With HSE06 hybrid DFT, we obtain for InNbTi2 (#123) an electronic density of states near the Fermi level (within about 0.2 eV) of 0.666 states/eV per atom and a Fermi-surface average of vF of 4.331 10⁵ m/s.
Calculations on the (100) face of PbFCl-type CeClO (#129) (film 6.0 angstroms in thickness) with DFT-LDA yield an electronic density of states near the Fermi level (within about 0.2 eV) of 3.532 states/eV per atom, a spin polarisation of the electronic states near the Fermi level of 99.39 % and a maximum local spin moment of 0.953 μ_B.
Calculations on the (010) face of CoFe3Ni6 (#11) (film 6.0 angstroms in thickness) with r²SCAN+rVV10 yield an electronic density of states near the Fermi level (within about 0.2 eV) of 0.729 states/eV per atom, a spin polarisation of the electronic states near the Fermi level of -59.52 % and a maximum local spin moment of 3.216 μ_B.
Calculations on the (100) surface of SrMg2PtGa (I4mm) (8.7 Å film) with GGA-PBEsol yield an electronic density of states near the Fermi level (within about 0.2 eV) of 0.548 states/eV per atom.
With TM, we obtain for the (100) surface of IrCuZnGa (I-4m2) (7.6 Å film) an electronic density of states near the Fermi level (within about 0.2 eV) of 0.405 states/eV per atom.
With HSE06 hybrid DFT, we obtain for the (110) face of Al4Co5W (#123) (film 7.8 angstroms in thickness) an electronic density of states near the Fermi level (within about 0.2 eV) of 0.339 states/eV per atom.
With WC, we obtain for the (001) face of AgHfSc (#62) (film 18.1 angstroms in thickness) an electronic density of states near the Fermi level (within about 0.2 eV) of 1.525 states/eV per atom.
Calculations on the (110) face of AlGeNi (#216) (film 9.9 angstroms in thickness) with SG4 (remark: doubtful) yield an electronic density of states near the Fermi level (within about 0.2 eV) of 0.348 states/eV per atom.